DFT results

| formula | symmetry | method | remark | ΔH_mix relative to Sn₂GeSi (I212121) and Pb₂GeSi (I212121) [meV atom⁻¹] |
|---|---|---|---|---|
| PbSnGeSi | I2₁2₁2₁ | HSE06 | doubtful: it includes the strain energy of another functional's geometry | -0.426 |